Within transition-state theory with Eckart tunneling on r2SCAN-D4//ωB97X-D3(BJ), TaI5 + H2O2 → Ta(OOH)I4 + HI (gas-phase protonolysis) (remark: the same calculation in ωB97M-V missed its lab check on rates) is found to have a log10 of the high-pressure-limit rate constant (cm³ molecule⁻¹ s⁻¹) at 100 °C of -16.1, a log10 of the high-pressure-limit rate constant (cm³ molecule⁻¹ s⁻¹) at 200 °C of -15.8, a log10 of the high-pressure-limit rate constant (cm³ molecule⁻¹ s⁻¹) at 300 °C of -15.6 and a log10 of the high-pressure-limit rate constant (cm³ molecule⁻¹ s⁻¹) at 400 °C of -15.3.
the gas-phase ligand exchange Sc(Me-amd)3 + BH3 → ScH(Me-amd)2 + BH2N(C(CH3)(NCH3))(CH3) (Me-amd: N,N'-dimethylacetamidinate) was studied in transition-state theory with Eckart tunneling on PW6B95-D3(BJ)//ωB97X-D3(BJ) (remark: not checked against measurements; a lower saddle may exist; overstated, as the saddle lies below the reactants; the pair may be trapped as a complex), where its log10 of the high-pressure-limit rate constant (cm³ molecule⁻¹ s⁻¹) at 100 °C equals -14.8, its log10 of the high-pressure-limit rate constant (cm³ molecule⁻¹ s⁻¹) at 200 °C equals -14.6, its log10 of the high-pressure-limit rate constant (cm³ molecule⁻¹ s⁻¹) at 300 °C equals -14.4 and its log10 of the high-pressure-limit rate constant (cm³ molecule⁻¹ s⁻¹) at 400 °C equals -14.3.
Within transition-state theory with Eckart tunneling on CCSD(T)//ωB97X-D3(BJ), ZrCl4 + CH3CH2OH → Zr(CH3CH2O)Cl3 + HCl (gas-phase protonolysis) (remark: the same calculation in ωB97M-V missed its lab check on rates; its basis overbinds saddles with such heavy atoms, so the barrier is probably too low) is found to have a log10 of the high-pressure-limit rate constant (cm³ molecule⁻¹ s⁻¹) at 100 °C of -13.6, a log10 of the high-pressure-limit rate constant (cm³ molecule⁻¹ s⁻¹) at 200 °C of -13.7, a log10 of the high-pressure-limit rate constant (cm³ molecule⁻¹ s⁻¹) at 300 °C of -13.7 and a log10 of the high-pressure-limit rate constant (cm³ molecule⁻¹ s⁻¹) at 400 °C of -13.7.
Within transition-state theory with Eckart tunneling on PBE0-D3(BJ)//ωB97X-D3(BJ), the insertion reaction VOCl3 + SiF2 → VO(SiClF2)Cl2 in the gas phase (remark: the same calculation in ωB97M-V missed its lab check on rates; may be far slower at low pressure) is found to have a log10 of the high-pressure-limit rate constant (cm³ molecule⁻¹ s⁻¹) at 100 °C of -14.5, a log10 of the high-pressure-limit rate constant (cm³ molecule⁻¹ s⁻¹) at 200 °C of -14.4, a log10 of the high-pressure-limit rate constant (cm³ molecule⁻¹ s⁻¹) at 300 °C of -14.4 and a log10 of the high-pressure-limit rate constant (cm³ molecule⁻¹ s⁻¹) at 400 °C of -14.3.
the gas-phase ligand exchange MoO2I2 + Al(N(CH3)2)3 → MoO2(N(CH3)2)I + Al(N(CH3)2)2I was studied in transition-state theory with Eckart tunneling on PBE0-D3(BJ)//ωB97X-D3(BJ) (remark: not checked against measurements; overstated, as the saddle lies below the reactants; the pair may be trapped as a complex), where its log10 of the high-pressure-limit rate constant (cm³ molecule⁻¹ s⁻¹) at 100 °C equals -11.0, its log10 of the high-pressure-limit rate constant (cm³ molecule⁻¹ s⁻¹) at 200 °C equals -12.3, its log10 of the high-pressure-limit rate constant (cm³ molecule⁻¹ s⁻¹) at 300 °C equals -13.1 and its log10 of the high-pressure-limit rate constant (cm³ molecule⁻¹ s⁻¹) at 400 °C equals -13.6.
the gas-phase abstraction Ru(PhEt)(chd) + F → Ru(cyclo[C(CH2CH2)CHCHCHCHCH])(chd) + HF (PhEt: ethylbenzene, chd: 1,3-cyclohexadiene) was studied in transition-state theory with Eckart tunneling on r2SCAN-D4//ωB97X-D3(BJ) (remark: not checked against measurements; in ωB97M-V at 300 °C it's limited by collisions, so only an upper bound; overstated, as the saddle lies below the reactants), where its log10 of the high-pressure-limit rate constant (cm³ molecule⁻¹ s⁻¹) at 100 °C equals -9.3, its log10 of the high-pressure-limit rate constant (cm³ molecule⁻¹ s⁻¹) at 200 °C equals -9.2, its log10 of the high-pressure-limit rate constant (cm³ molecule⁻¹ s⁻¹) at 300 °C equals -9.2 and its log10 of the high-pressure-limit rate constant (cm³ molecule⁻¹ s⁻¹) at 400 °C equals -9.2.
the gas-phase ligand exchange SiH2(OCH3)2 + AlH3 → SiH3OCH3 + AlH2(CH3O) was studied in transition-state theory with Eckart tunneling on CCSD(T)//ωB97X-D3(BJ) (remark: not checked against measurements; overstated, as the saddle lies below the reactants), where its log10 of the high-pressure-limit rate constant (cm³ molecule⁻¹ s⁻¹) at 100 °C equals -9.3, its log10 of the high-pressure-limit rate constant (cm³ molecule⁻¹ s⁻¹) at 200 °C equals -9.5, its log10 of the high-pressure-limit rate constant (cm³ molecule⁻¹ s⁻¹) at 300 °C equals -10.0 and its log10 of the high-pressure-limit rate constant (cm³ molecule⁻¹ s⁻¹) at 400 °C equals -10.5.
TiF4 + PH3 → Ti(PH2)F3 + HF (gas-phase protonolysis) was studied in transition-state theory with Eckart tunneling on CCSD(T)//ωB97X-D3(BJ) (remark: the same calculation in ωB97M-V missed its lab check on rates; its basis overbinds saddles with such heavy atoms, so the barrier is probably too low), where its log10 of the high-pressure-limit rate constant (cm³ molecule⁻¹ s⁻¹) at 100 °C equals -36.0, its log10 of the high-pressure-limit rate constant (cm³ molecule⁻¹ s⁻¹) at 200 °C equals -31.1, its log10 of the high-pressure-limit rate constant (cm³ molecule⁻¹ s⁻¹) at 300 °C equals -27.9 and its log10 of the high-pressure-limit rate constant (cm³ molecule⁻¹ s⁻¹) at 400 °C equals -25.6.
Within transition-state theory with Eckart tunneling on PW6B95-D3(BJ)//ωB97X-D3(BJ), the gas-phase addition W((CH3)3CN)2(N(CH3)2)2 + H2 → WH((CH3)3CNH)((CH3)3CN)(N(CH3)2)2 (remark: not checked against measurements; may be far slower at low pressure) is found to have a log10 of the high-pressure-limit rate constant (cm³ molecule⁻¹ s⁻¹) at 100 °C of -32.8, a log10 of the high-pressure-limit rate constant (cm³ molecule⁻¹ s⁻¹) at 200 °C of -28.7, a log10 of the high-pressure-limit rate constant (cm³ molecule⁻¹ s⁻¹) at 300 °C of -26.0 and a log10 of the high-pressure-limit rate constant (cm³ molecule⁻¹ s⁻¹) at 400 °C of -24.0.
Within transition-state theory with Eckart tunneling on r2SCAN-D4//ωB97X-D3(BJ), the gas-phase ligand exchange Rh(hfac)(CO)2 + Zn(C2H5)2 → Rh(C2H5)(CO)2 + Zn(C2H5)(hfac) (hfac: hexafluoroacetylacetonate) (remark: not checked against measurements) is found to have a log10 of the high-pressure-limit rate constant (cm³ molecule⁻¹ s⁻¹) at 100 °C of -16.6, a log10 of the high-pressure-limit rate constant (cm³ molecule⁻¹ s⁻¹) at 200 °C of -16.5, a log10 of the high-pressure-limit rate constant (cm³ molecule⁻¹ s⁻¹) at 300 °C of -16.4 and a log10 of the high-pressure-limit rate constant (cm³ molecule⁻¹ s⁻¹) at 400 °C of -16.4.
TaBr4I + HI → TaBr3I2 + HBr (gas-phase protonolysis) was studied in transition-state theory with Eckart tunneling on ωB97M-V//ωB97X-D3(BJ) (remark: this method missed its lab check on rates), where its log10 of the high-pressure-limit rate constant (cm³ molecule⁻¹ s⁻¹) at 100 °C equals -18.4, its log10 of the high-pressure-limit rate constant (cm³ molecule⁻¹ s⁻¹) at 200 °C equals -17.4, its log10 of the high-pressure-limit rate constant (cm³ molecule⁻¹ s⁻¹) at 300 °C equals -16.8 and its log10 of the high-pressure-limit rate constant (cm³ molecule⁻¹ s⁻¹) at 400 °C equals -16.3.
the gas-phase protolysis IrF6 + CH3SH → Ir(CH3S)F5 + HF was studied in transition-state theory with Eckart tunneling on r2SCAN-D4//ωB97X-D3(BJ) (remark: the same calculation in ωB97M-V missed its lab check on rates; one step's saddle wasn't found in DFT; needs a change of spin, so may be far slower; strong spin-orbit coupling is left out), where its log10 k at 100 °C (quartet path, high-pressure limit, k in cm³ molecule⁻¹ s⁻¹) equals -20.4, its log10 k at 200 °C (quartet path, high-pressure limit, k in cm³ molecule⁻¹ s⁻¹) equals -18.7, its log10 k at 300 °C (quartet path, high-pressure limit, k in cm³ molecule⁻¹ s⁻¹) equals -17.6 and its log10 k at 400 °C (quartet path, high-pressure limit, k in cm³ molecule⁻¹ s⁻¹) equals -16.8.
Within transition-state theory with Eckart tunneling on PBE0-D3(BJ)//ωB97X-D3(BJ), the gas-phase protolysis IrF5I + HI → IrF4I2 + HF (remark: the same calculation in ωB97M-V missed its lab check on rates; overstated, as the saddle lies below the reactants; another path may be far faster; strong spin-orbit coupling is left out) is found to have a log10 of the high-pressure-limit rate constant (cm³ molecule⁻¹ s⁻¹) at 100 °C of -14.3, a log10 of the high-pressure-limit rate constant (cm³ molecule⁻¹ s⁻¹) at 200 °C of -14.0, a log10 of the high-pressure-limit rate constant (cm³ molecule⁻¹ s⁻¹) at 300 °C of -13.7 and a log10 of the high-pressure-limit rate constant (cm³ molecule⁻¹ s⁻¹) at 400 °C of -13.6.
Within transition-state theory with Eckart tunneling on PBE0-D3(BJ)//ωB97X-D3(BJ), the homogeneous gas reaction Ti(CH3)Cl3 + CH3 → Ti(CH2)Cl3 + CH4 (abstraction route) (remark: not checked against measurements) is found to have a log10 of the high-pressure-limit rate constant (cm³ molecule⁻¹ s⁻¹) at 100 °C of -15.1, a log10 of the high-pressure-limit rate constant (cm³ molecule⁻¹ s⁻¹) at 200 °C of -14.7, a log10 of the high-pressure-limit rate constant (cm³ molecule⁻¹ s⁻¹) at 300 °C of -14.5 and a log10 of the high-pressure-limit rate constant (cm³ molecule⁻¹ s⁻¹) at 400 °C of -14.2.
the homogeneous gas-phase silylation step BBr3 + SiHCl3 → BBr2SiCl3 + HBr was studied in transition-state theory with Eckart tunneling on r2SCAN-D4//ωB97X-D3(BJ) (remark: not checked against measurements), where its log10 of the high-pressure-limit rate constant (cm³ molecule⁻¹ s⁻¹) at 100 °C equals -34.4, its log10 of the high-pressure-limit rate constant (cm³ molecule⁻¹ s⁻¹) at 200 °C equals -30.3, its log10 of the high-pressure-limit rate constant (cm³ molecule⁻¹ s⁻¹) at 300 °C equals -27.6 and its log10 of the high-pressure-limit rate constant (cm³ molecule⁻¹ s⁻¹) at 400 °C equals -25.7.
Within transition-state theory with Eckart tunneling on PW6B95-D3(BJ)//ωB97X-D3(BJ), the gas-phase reaction of IrCl(CO)3 with CH3OH giving the oxidative-addition product IrH(CH3O)Cl(CO)3 (remark: the same calculation in ωB97M-V missed its lab check on rates; may be far slower at low pressure) is found to have a log10 of the high-pressure-limit rate constant (cm³ molecule⁻¹ s⁻¹) at 100 °C of -38.3, a log10 of the high-pressure-limit rate constant (cm³ molecule⁻¹ s⁻¹) at 200 °C of -33.3, a log10 of the high-pressure-limit rate constant (cm³ molecule⁻¹ s⁻¹) at 300 °C of -29.9 and a log10 of the high-pressure-limit rate constant (cm³ molecule⁻¹ s⁻¹) at 400 °C of -27.5.
Within transition-state theory with Eckart tunneling on PBE0-D3(BJ)//ωB97X-D3(BJ), the gas-phase silylation Ti(CH3)2Cp2 + SiH4 → Ti(SiH3)(CH3)2Cp + CpH (remark: not checked against measurements; part of the path wasn't followed, so the barrier may be higher) is found to have a log10 of the high-pressure-limit rate constant (cm³ molecule⁻¹ s⁻¹) at 100 °C of -42.2, a log10 of the high-pressure-limit rate constant (cm³ molecule⁻¹ s⁻¹) at 200 °C of -36.4, a log10 of the high-pressure-limit rate constant (cm³ molecule⁻¹ s⁻¹) at 300 °C of -32.6 and a log10 of the high-pressure-limit rate constant (cm³ molecule⁻¹ s⁻¹) at 400 °C of -29.9.
Within transition-state theory with Eckart tunneling on PBE0-D3(BJ)//ωB97X-D3(BJ), the homogeneous gas-phase silylation step CuI + SiHCl3 → Cu(SiCl3) + HI (remark: not checked against measurements) is found to have a log10 of the high-pressure-limit rate constant (cm³ molecule⁻¹ s⁻¹) at 100 °C of -22.2, a log10 of the high-pressure-limit rate constant (cm³ molecule⁻¹ s⁻¹) at 200 °C of -20.0, a log10 of the high-pressure-limit rate constant (cm³ molecule⁻¹ s⁻¹) at 300 °C of -18.7 and a log10 of the high-pressure-limit rate constant (cm³ molecule⁻¹ s⁻¹) at 400 °C of -17.9.
the gas-phase formation of ZrH3F and SiH3F from ZrH2F2 and SiH4 via ligand exchange was studied in transition-state theory with Eckart tunneling on r2SCAN-D4//ωB97X-D3(BJ) (remark: not checked against measurements), where its log10 of the high-pressure-limit rate constant (cm³ molecule⁻¹ s⁻¹) at 100 °C equals -27.0, its log10 of the high-pressure-limit rate constant (cm³ molecule⁻¹ s⁻¹) at 200 °C equals -24.0, its log10 of the high-pressure-limit rate constant (cm³ molecule⁻¹ s⁻¹) at 300 °C equals -22.1 and its log10 of the high-pressure-limit rate constant (cm³ molecule⁻¹ s⁻¹) at 400 °C equals -20.8.
Within transition-state theory with Eckart tunneling on PBE0-D3(BJ)//ωB97X-D3(BJ), the gas-phase reaction of RhCl(PF3) with H2S giving the oxidative-addition product RhH(SH)Cl(PF3) (remark: the same calculation in ωB97M-V missed its lab check on rates; in ωB97M-V at 300 °C it's limited by collisions, so only an upper bound; part of the path wasn't followed, so the barrier may be higher; needs a change of spin, so may be far slower; another path, which needs no crossing of spins, may set the rate; overstated, as the saddle lies below the reactants; may be far slower at low pressure) is found to have a log10 of the singlet-channel high-pressure limiting rate coefficient in cm³ molecule⁻¹ s⁻¹ at 100 °C of -9.4, a log10 of the singlet-channel high-pressure limiting rate coefficient in cm³ molecule⁻¹ s⁻¹ at 200 °C of -9.3, a log10 of the singlet-channel high-pressure limiting rate coefficient in cm³ molecule⁻¹ s⁻¹ at 300 °C of -9.3 and a log10 of the singlet-channel high-pressure limiting rate coefficient in cm³ molecule⁻¹ s⁻¹ at 400 °C of -9.3.
Within transition-state theory with Eckart tunneling on PBE0-D3(BJ)//ωB97X-D3(BJ) (ωB97X-V for some structures), the gas-phase oxygen transfer Ru(cymene) + N2O → RuO(cymene) + N2 (cymene: p-cymene) (remark: the same calculation in ωB97M-V missed its lab check on rates; needs a change of spin, so may be far slower; overstated, as the saddle lies below the reactants; a far lower saddle may exist) is found to have a common logarithm of the limiting high-pressure second-order rate constant in cm³/(molecule·s) at 100 °C via the triplet pathway of -10.9, a common logarithm of the limiting high-pressure second-order rate constant in cm³/(molecule·s) at 200 °C via the triplet pathway of -11.7, a common logarithm of the limiting high-pressure second-order rate constant in cm³/(molecule·s) at 300 °C via the triplet pathway of -12.2 and a common logarithm of the limiting high-pressure second-order rate constant in cm³/(molecule·s) at 400 °C via the triplet pathway of -12.5.
the gas-phase protolysis WO(OH)3F + H2O → WO(OH)4 + HF was studied in transition-state theory with Eckart tunneling on r2SCAN-D4//ωB97X-D3(BJ) (remark: the same calculation in ωB97M-V missed its lab check on rates), where its log10 of the high-pressure-limit rate constant (cm³ molecule⁻¹ s⁻¹) at 100 °C equals -16.4, its log10 of the high-pressure-limit rate constant (cm³ molecule⁻¹ s⁻¹) at 200 °C equals -15.1, its log10 of the high-pressure-limit rate constant (cm³ molecule⁻¹ s⁻¹) at 300 °C equals -14.7 and its log10 of the high-pressure-limit rate constant (cm³ molecule⁻¹ s⁻¹) at 400 °C equals -14.5.
WCl2F4 + HCl → WCl3F3 + HF (gas-phase protonolysis) was studied in transition-state theory with Eckart tunneling on PBE0-D3(BJ)//ωB97X-D3(BJ) (remark: the same calculation in ωB97M-V missed its lab check on rates), where its log10 of the high-pressure-limit rate constant (cm³ molecule⁻¹ s⁻¹) at 100 °C equals -27.0, its log10 of the high-pressure-limit rate constant (cm³ molecule⁻¹ s⁻¹) at 200 °C equals -24.0, its log10 of the high-pressure-limit rate constant (cm³ molecule⁻¹ s⁻¹) at 300 °C equals -22.1 and its log10 of the high-pressure-limit rate constant (cm³ molecule⁻¹ s⁻¹) at 400 °C equals -20.7.
Within transition-state theory with Eckart tunneling on r2SCAN-D4//ωB97X-D3(BJ), TaBr5 + H2O2 → Ta(OOH)Br4 + HBr (gas-phase protonolysis) (remark: the same calculation in ωB97M-V missed its lab check on rates) is found to have a log10 of the high-pressure-limit rate constant (cm³ molecule⁻¹ s⁻¹) at 100 °C of -14.4, a log10 of the high-pressure-limit rate constant (cm³ molecule⁻¹ s⁻¹) at 200 °C of -14.3, a log10 of the high-pressure-limit rate constant (cm³ molecule⁻¹ s⁻¹) at 300 °C of -14.2 and a log10 of the high-pressure-limit rate constant (cm³ molecule⁻¹ s⁻¹) at 400 °C of -14.1.